Calculated properties

crystal; symmetry; system; experiment; functional; remark; conduction band minimum below the vacuum level [eV]
Sn2GeSe6; C2/m; nanosheet, 2 layers; -; PBEsol+D3; -; 5.36
ordered PbS0.25Se0.5Te0.25; R3m; (11-20)-oriented surface, 8.7 Å film; -; HSE06 hybrid DFT; -; 3.27
cubic zinc peroxide; -; (110)-oriented surface, 3.4 Å film; -; DFT (PBEsol); -; 4.51
ordered In0.5Ga0.5P0.5As0.5; Pmm2; (010)-oriented surface, 10.2 Å film; -; HISS; -; 4.06
sodium carbide (NaC); Immm; (010)-oriented surface, 8.1 Å film; -; HSE06 hybrid DFT; -; 1.64
Ca2MgO3; Immm; (001) surface, 9.8 Å film; -; MS-PBEl; -; 0.99
SrCaHgAs2; Cmc2_1; (110)-oriented surface, 12.7 Å film; -; r2SCAN meta-GGA; -; 2.38
KCd2F5; Immm; (100)-oriented surface, 5.2 Å film; -; r2SCAN+D3(BJ)-ATM; -; 3.53
cadmium telluride (CdTe); P4_2/mnm; (101)-oriented surface, 11.9 Å film; CdTe (cubic, F-43m): electron affinity = 4.28 eV; HSE12+SOC; -; 3.56
ordered Zr0.5Ti0.5S2; P2/m; nanosheet, 1 layer; -; BEEF-vdW; -; 5.95
LaTlI; P-3m1; sheet, 2 layers; -; r2SCAN+D3(BJ); -; 3.53
Li2O; P42/mnm; (100) surface, 10.7 Å film; -; HSE06 hybrid DFT; -; 0.82
chromia (Cr2O3); Immm; (010)-oriented surface, 5.8 Å film; Cr2O3 (R-3c): electron affinity = 3.93 eV; HSE06 hybrid DFT; not the ground state; 3.31
ScBiO3; Pnma; (100)-oriented surface, 11.7 Å film; -; SOGGA; -; 3.14
Ba2InO3F; P4/nmm; (100)-oriented surface, 8.3 Å film; -; sX-LDA; -; 2.54
potassium hexafluorouranate(IV) (K2UF6); P-62m; (10-10)-oriented surface, 11.3 Å film; -; HISS; -; 0.92
ordered In0.5Ga0.5P0.5Sb0.5; Pmm2; (100)-oriented surface, 10.5 Å film; -; SOGGA; -; 4.03
Sc2CS; P6_3/mmc; (11-20)-oriented surface, 8.5 Å film; -; rev-vdW-DF2; -; 4.07
IrAlF6; R-3; (10-10)-oriented surface, 7.1 Å film; -; DFT (PBEsol); -; 6.43
InMnF3; Ama2; (010)-oriented surface, 13.5 Å film; -; DFT (PBEsol); not the ground state; 2.69
SnZrS3; Pnma; (010)-oriented surface, 3.7 Å film; -; SG4; -; 4.07
BaSn2O3; C2/c; (110) surface, 5.0 Å film; -; r2SCAN meta-GGA; -; 2.66
potassium tetrafluoronickelate(II) (K2NiF4); I4/mmm; (001)-oriented surface, 13.0 Å film; -; DFT (PBEsol); not the ground state; 3.20
silver sulfide (Ag2S); P2_12_12_1; (100)-oriented surface, 8.8 Å film; Ag2S (P21/c): electron affinity = 3.66 eV; rMS-RPBEl; -; 3.78
KZnP; -; thin (11-20)-oriented layer, about 8 Å thick, with Na for the outermost K; -; HSE06 hybrid DFT; -; 2.86
chalcopyrite CuBSe2; I-42d; (110)-oriented surface, 3.7 Å film; -; r2SCAN+D3(BJ)-ATM; -; 3.66
Cu2CdSiS2Te2; Fmm2; (110) surface, 11.5 Å film; -; HSE06 hybrid DFT; -; 3.77
Pb4CdTe5; -; thin (100)-oriented layer, about 8 Å thick ({322} on the underlying cubic axes); -; r2SCAN meta-GGA; -; 4.02
In5GaSb6; C2; (100)-oriented surface, 6.8 Å film; -; HISS+SOC; -; 4.23
Sc2In3N5; R3m; (11-20) surface, 3.5 Å film; -; r2SCAN meta-GGA; -; 2.95
InGa2As3; C2; (100)-oriented surface, 12.3 Å film; -; DFT (PBEsol); -; 4.10
CaHgBr2; R-3m; (11-20)-oriented surface, 10.4 Å film; -; r2SCAN meta-GGA; -; 2.41